According to HSE06, substitutional Ge next to a native Si interstitial (Ge$_\text{Si}$–Si$_\text{i}$) in diamond cubic Si [#227] (charge -1, spin 1/2, about Cs symmetry, nucleus: Si with 3 Si at 2.29 to 2.47 Å and 1 Ge at 2.50 Å, part of the defect, 2.5 Å from the atom with the most spin) (remark: probably depends on the cell's size; sensitive to the k-mesh) has a net spin on the atom (in its Voronoi cell) of 0.122 electrons, a net s spin on the atom (in its PAW sphere) of 0.002 electrons, a net p spin on the atom (in its PAW sphere) of 0.046 electrons and a net d spin on the atom (in its PAW sphere) of 0.001 electrons. According to PBEsol on HSE06 geometries, a vacancy of C next to a vacancy of Si in 4H-SiC [P63mc] (4H polytype, charge +1, spin 3/2, on the hexagonal site of C and the hexagonal site of Si, about C3v symmetry, nucleus: Si with 3 C at 1.86 to 1.87 Å, 3.27 Å from the atom with the most spin, mean of 3 alike) (remark: a state with opposed spins is lower; not HSE06's ground state; not a gapped ground state in this method) has a net spin on the atom (in its Voronoi cell) of 0.019 electrons.